Calculated properties

We ran HSE on a slab model of the (110) surface of Sc2Au3Ag (approx. thickness 12 Å, Li instead of the outermost Ag) and found that its mean density of states in a window of roughly ±0.2 eV centred on EF is 0.452 states/eV per atom.

We ran r²SCAN+D3(BJ) on a (10-10)-oriented surface of La6ZnBi2 (space group P-62m) (film 15.0 angstroms in thickness) and found that its mean density of states in a window of roughly ±0.2 eV centred on EF is 1.463 states/eV per atom.

We ran r²SCAN on a (101)-oriented surface of Mg4Au5Al (space group P4/mmm) (film 12.7 angstroms in thickness) (remark: doubtful) and found that its mean density of states in a window of roughly ±0.2 eV centred on EF is 0.279 states/eV per atom.

When the (100) surface of LaInO (space group P4/nmm) (10.1 Å film) is calculated with GGA-PBEsol, the mean density of states in a window of roughly ±0.2 eV centred on EF is 0.250 states/eV per atom.

When a (001)-oriented surface of Ni8Sn2Sb (space group Immm) (film 5.5 angstroms in thickness) is calculated with HSE, the mean density of states in a window of roughly ±0.2 eV centred on EF is 0.415 states/eV per atom.

We ran LDA (VWN) on a (001)-oriented surface of PuSb (space group Fm-3m) (film 15.3 angstroms in thickness) and found that its mean density of states in a window of roughly ±0.2 eV centred on EF is 5.180 states/eV per atom, its spin polarization near the Fermi level is 97.51 % and its maximum spin magnetic moment on a single atom is 4.935 μB.

We ran r²SCAN on Au2GaSb (space group I-42d) and found that its mean density of states in a window of roughly ±0.2 eV centred on EF is 0.382 states/eV per atom.

When Li2CaGe (space group Fm-3m) is calculated with DFT-LDA, the mean density of states in a window of roughly ±0.2 eV centred on EF is 0.051 states/eV per atom.